DFT results

compacted SiO2 glass, one Ar atom, at one cell's limiting aperture, a ring window of 10 Si and 10 O atoms, centered 1.99 Å from the closest atom of the undeformed glass, nearest contact Ar–O 2.53 Å by r2SCAN+rVV10 (remark: the glass is a bond-switching model) -> length of the hop over the barrier 5.4 Å, largest net move of an atom of the glass in the hop over the barrier 0.3 Å, barrier of that single hop from its shallower side (at coarser settings) 1.44 eV, barrier of that single hop from its deeper side (at coarser settings) 2.29 eV
AlN(10-10), with one F on each top Al and one H on each top N, after adsorbing 8.6 HF per nm², 0.93 nm² cell by r2SCAN+rVV10 (remark: a rebuilt layer, which a real surface needn't reach) -> mean Bader charge (added H bonded to 1 N) 0.42 e, mean H-N bond length (added H bonded to 1 N) 1.021 Å
gas-phase ion-pair formation e⁻ + B(vinyl) → B⁺ + C2H3⁻ + e⁻ by ωB97M-V//ωB97X-D3(BJ) (remark: not checked against measurements) -> thermochemical threshold energy at 0 K 11.89 eV
In vacancy with 2 added H atoms near the amorphous HfO2/amorphous In3GaZn2O8 interface, 3.2 angstroms inside the In3GaZn2O8 (amorphous) from interface 1 by DFT (r2SCAN) (remark: one site in one model; one charge is only metastable; the glass itself may hold the carrier; the same calculation in HSE06 missed its lab check) -> transition level above valence band of amorphous In3GaZn2O8 (0/-1) -0.06 eV
the gas-phase reaction ScCp2(NMe2) → ScCp2 + NMe2 by a collision-limit estimate on ωB97M-V//PBE0-D3(BJ) (remark: not checked against measurements; unsure, as CCSD(T) disagrees) -> log10 of an upper bound on the high-pressure rate constant in s⁻¹ (200 °C) -13.3, log10 of an upper bound on the high-pressure rate constant in s⁻¹ (300 °C) -7.4, log10 of an upper bound on the high-pressure rate constant in s⁻¹ (400 °C) -3.3
single O atom adsorbed on a free-standing 2H-MoS2 monolayer at +2% biaxial strain by r2SCAN+rVV10 -> most stable charge with Fermi level in mid gap 0.00 e
gallium nitride [P63mc, #186], wurtzite, uniaxial compression along [2-1-10], all other stress components relaxed by DFT (r2SCAN) (remark: past the first instability in r2SCAN) -> lowest phonon frequency (over a small supercell's wavevectors without the translations, negative if imaginary, at 16% compressive strain) 2.52 THz, lowest phonon frequency (over a small supercell's wavevectors without the translations, negative if imaginary, at 26% compressive strain) -5.42 THz
Σ43 (556)[1-10] symmetric tilt grain boundary in bcc W by LAK + Landauer transport (remark: the same calculation in r2SCAN missed its lab check) -> specific resistance 1.57 fΩ m², mean electron reflection probability 53.7 %, Landauer conductance per area 0.3408 ×10¹⁵ S/m²
polar orthorhombic (Pca21) HfO2 with Mg on 3.12% of the cation sites and compensating vacancies on 1.56% of the O sites, (001) thin film, in-plane biaxial strain -1%, one Hf31MgO63 quasirandom supercell, homogeneous ferroelectric switching along the Pbcm path in which O²⁻ penetrates the cation planes by DFT-PBEsol (remark: not checked against measurements) -> switching barrier 156.2 meV per formula unit, energy of the reversed state relative to the start, with the dopants left in place -0.1 meV per formula unit, spontaneous polarization (half the charge switched along c) 66.0 μC/cm²
gas-phase dipolar dissociation e⁻ + RuH(CO)2 → RuH(CO)⁻ + CO⁺ + e⁻ by PBE0-D3(BJ)//ωB97X-D3(BJ) (remark: not checked against measurements; a ground state's spin is unsure) -> thermochemical threshold energy at 0 K 14.89 eV
gas-phase protolysis Rh(acac)(cod) + HCOOH → Rh(HCOO)(cod) + Hacac, Hacac: acetylacetone (enol), acac: acetylacetonate, cod: 1,5-cyclooctadiene by transition-state theory with Eckart tunneling on PW6B95-D3(BJ)//ωB97X-D3(BJ) (remark: the same calculation in ωB97M-V missed its lab check on rates; overstated, as the saddle lies below the reactants) -> log10 of the rate constant in cm³ molecule⁻¹ s⁻¹ (100 °C, high-pressure limit) -14.3, log10 of the rate constant in cm³ molecule⁻¹ s⁻¹ (200 °C, high-pressure limit) -14.4, log10 of the rate constant in cm³ molecule⁻¹ s⁻¹ (300 °C, high-pressure limit) -14.4, log10 of the rate constant in cm³ molecule⁻¹ s⁻¹ (400 °C, high-pressure limit) -14.5
wurtzite-type GaN with lutetium substituted on 8.33% of the cation sites, (0001)-oriented film at 0% biaxial strain, single Ga44Lu4N48 special quasirandom structure, monodomain by DFT-PBEsol (remark: the same calculation in r2SCAN+rVV10 missed its lab check) -> piezoelectric constant d33,f of a clamped film (along its normal) 3.04 pm/V